crystal & symmetry & case & theory & remark & density of states within about 0.4 eV of the Fermi level [states/eV per atom] \\
\hline
BiSb3Te6 & Cm & neutral Te vacancy (next to 1 Bi and 2 Sb), 30-atom cell & PBE+D3 & doubtful: the average over energy may be far from the value at the Fermi level itself, and can even change the other way & 0.186 \\
RuPtCu2Al4 & Cmm2 & - & r²SCAN+rVV10 & - & 0.085 \\
monoclinic HfTiSi$_4$ & Pm, monoclinic & - & DFT (PBE) & - & 0.269 \\
tetragonal gold & I4/mmm, tetragonal & substitutional manganese dopant (Mn$_{\mathrm{Au}}$), +1.6% biaxial strain in the (001) plane, 1/27 doping & DFT (PBEsol) & doubtful: the k-mesh, or the interpolation on it, may be too coarse & 0.551 \\
hexagonal molybdenum mononitride & P6$_3$/mmc, hexagonal & niobium substitutional on molybdenum (Nb$_{\mathrm{Mo}}$) (site 1 of 2), 1 out of 16 & r²SCAN+SOC & - & 0.345 \\
monoclinic W$_3$MoTe$_8$ & Pm, monoclinic & arsenic substitutional on tellurium (As$_{\mathrm{Te}}$) (site 8 of 8), 1 out of 16 & PBE+D3(BJ) & - & 0.308 \\
low-temperature orthorhombic lanthanum cuprate & - & lithium substitutional on copper (Li$_{\mathrm{Cu}}$), 1 out of 4 & DFT (PBE) & - & 0.120 \\
monoclinic Hf$_2$ZrN$_2$ & P2/m, monoclinic & - & DFT (PBEsol) & - & 0.432 \\